Computed values

* clean Mo(110), reaction F* + SiF3* → SiF4 (ligand's removal by a reducing agent's fragment; following SiF4 → SiF3* + F*; the grafted Si is bonded to three Mo of the surface), slab model with a 1.12 nm² lateral cell: r²SCAN+rVV10 ΔE_ZPE of activation 0.00 eV, zero-point energy correction to the reaction energy to the separated products 0.04 eV
* GaN(0001), with OH on three in four of the top Ga atoms and H2O on the rest, reaction O-H* + SiMe3(NMe2) → O-SiMe3* + HNMe2 (first ligand exchange), slab model with a 1.05 nm² lateral cell: r²SCAN+rVV10 (remark: the polar slab has an unscreened field) zero-point energy correction to the activation energy from the adsorbed state 0.03 eV, zero-point energy correction to the transition-state energy relative to the separated reactants 0.04 eV, zero-point energy correction to the adsorption energy before reaction 0.01 eV, zero-point energy correction to the reaction energy from the separated reactants to the separated products 0.05 eV
* fluorinated α-Al2O3(0001), with 15.3 F per nm², ligand transfer F* + NbCl5 → Cl* + NbFCl4, which hands Cl to a top Al atom (originally bonded to 3 O and 3 F), 1.37 nm² cell: r²SCAN+rVV10 (remark: the saddle covers only part of the step) zero-point correction to the activation barrier from the adsorbed state -0.02 eV, zero-point energy correction to the transition-state energy, relative to the separated reactants -0.01 eV
* α-quartz SiO2(0001) with 9.7 geminal silanols per nm², etch step (*O)SiF3 + CF2(g) → SiF3-CF2-*O (CF2 inserting into the Si-O back bond; once the site has reacted with 1 HF), 1.44 nm² cell: r²SCAN+rVV10 zero-point correction to the activation barrier from the adsorbed state 0.05 eV, zero-point energy correction to the transition-state energy, relative to the separated reactants 0.10 eV, zero-point correction to the adsorption energy before reaction 0.04 eV, ΔE_ZPE for the reaction, from isolated reactants to product 0.12 eV
* fluorinated w-ZnO(10-10) (11.9 F/nm²), ligand transfer F* + Al(CH3)3 → CH3* + AlF(CH3)2, which hands CH3 to a top Zn atom (originally bonded to 4 F and 1 O), periodic surface cell, 1.34 nm² in area: r²SCAN+rVV10 (remark: the saddle may be that of another motion; the surface is metastable, as it has a lower form) zero-point correction to the activation barrier from the adsorbed state 0.00 eV, zero-point energy correction to the transition-state energy, relative to the separated reactants 0.07 eV
* Si(001) 2×1 surface without co-adsorbates, reaction Cl* + H* → HCl(g) (recombinative desorption) at facing atoms of two dimer rows (Si-Cl and Ge-H), slab model with a 2.36 nm² lateral cell: r²SCAN+rVV10 ΔE_ZPE of activation -0.11 eV
* Si(111) covered by 1 ML H (one per top Si atom), etch step (*Si)SiCl3 + HF(g) → *SiH + SiCl3F(g) (HF breaking the last Si-Si back bond), periodic surface cell, 1.15 nm² in area: r²SCAN+rVV10 zero-point correction to the activation barrier from the adsorbed state -0.13 eV, zero-point energy correction to the transition-state energy, relative to the separated reactants -0.09 eV, zero-point correction to the adsorption energy before reaction 0.05 eV, zero-point energy correction to the reaction energy, from separated reactants to separated products 0.01 eV
* β-Si3N4(0001) surface with 6.0 NH2/nm² and 6.0 NH/nm², reaction N-H* + GaEt3 → N-GaEt2* + C2H6 (first ligand exchange), slab model with a 1.50 nm² lateral cell: r²SCAN+rVV10 zero-point energy correction to the activation energy from the adsorbed state -0.13 eV, zero-point energy correction to the transition-state energy relative to the separated reactants -0.07 eV, zero-point energy correction to the adsorption energy before reaction 0.06 eV, zero-point energy correction to the reaction energy from the separated reactants to the separated products 0.01 eV
* AlN(10-10) with NH2 on every surface Al and H on every surface N, one per atom, reaction N-H* + N-AlMe(OiPr)* → (N)2Al(OiPr)* + CH4 (later ligand exchange; following N-H* + AlMe2(OiPr) → N-AlMe(OiPr)* + CH4; the grafted Al is bonded to one N and one NH2 of the surface), slab model with a 0.93 nm² lateral cell: r²SCAN+rVV10 ΔE_ZPE of activation -0.12 eV
* Ge(111) with a monolayer of H (one on each outermost Ge atom), etch step (*Ge)3GeH + CF2(g) → (*Ge)2GeH-CF2-*Ge (CF2 inserting into the Ge-Ge back bond), simulation box with 1.25 nm² in-plane area: r²SCAN+rVV10 ZPE correction to the activation energy from the adsorbed state 0.04 eV, ZPE correction to the transition-state energy relative to the separated reactants 0.05 eV, ZPE correction to the reactant adsorption energy 0.02 eV, ΔZPE_rxn (separated reactants → product) 0.10 eV
* otherwise H-covered Si(001)-2×1, with one P atom in the nearest like top site that isn't bonded to the site, reaction SiHCl3(g) → SiHCl2* + Cl* (dissociative adsorption) at the two atoms of one dimer (bare Si and bare Si), no H on P, 2.36 nm² cell: r²SCAN+rVV10 zero-point energy correction to the activation energy from the adsorbed state -0.01 eV, zero-point energy correction to the transition-state energy relative to the separated reactants 0.00 eV, zero-point energy correction to the adsorption energy before reaction 0.01 eV, change in zero-point energy from the separated reactants to the product 0.02 eV
* amorphous InGaZnO4 with 6.9 OH per nm², etch step *In + *OH + HF(g) → *In-F + H2O(g) (HF turning OH into H2O, with its F going to In), 1.16 nm² cell: r²SCAN+rVV10 (remark: one patch of a glass that a learned potential made; the saddle covers only a later part of the step; the surface is metastable, as it has a lower form) zero-point energy correction to the activation barrier, measured from the initial state of the path 0.01 eV, zero-point energy correction to the transition-state energy, relative to the separated reactants 0.12 eV